First-principles data

* Ba2MgP2 (Cmc21): DD-r2SCANH theoretical E_gap 1.88 eV
* PbZn3Se2STe (Cm): PET-MAD-S 1.6 (machine-learned potential) incompressibility 45 GPa
* Nb2Te (P4/nmm, no. 129): rVV10 mean atomic volume 22.4 Å3/atom
* AlInCdSe4 (I-4, no. 82): BLYP (remark: doubtful) harmonic average of the effective mass of holes over crystal directions 1.404 m_e
* Cs2VI3F (Immm), +3% uniaxial strain along [010], other dimensions held: MS1 magnetic moment per atom 0.43 μB/atom
* SnMnTl2S4 (I-42m, no. 121): PBEsol incompressibility 33 GPa
* SnZnCu2SeTe3 (Cm, no. 8), (001)-plane biaxial strain: +1%: r2SCAN-L density of states within about 0.2 eV of the Fermi energy 0.069 states/eV per atom
* CuAcF6 (C2/m, no. 12), under 5 GPa: HSE06 theoretical E_gap 4.01 eV
* Ag2K6IBr3 (C2, no. 5): rev-vdW-DF2 (remark: doubtful) harmonic average of the effective mass of holes over crystal directions 1.793 m_e
* MnSr2O3 (Immm, no. 71), with the lattice vectors of Sr2CuO3: PBEsol (remark: without LO-TO splitting) highest phonon wavenumber at q = 0 (without LO–TO splitting) 525 cm⁻¹
* CuTlGeS4 (I-4), on the lattice of CuInGeS4: r2SCAN (remark: doubtful) static relative permittivity 13.3
* Pb5SSeTe3 (R3m, no. 160): PBEsol (remark: doubtful) harmonic average of the effective mass of holes over crystal directions 0.106 m_e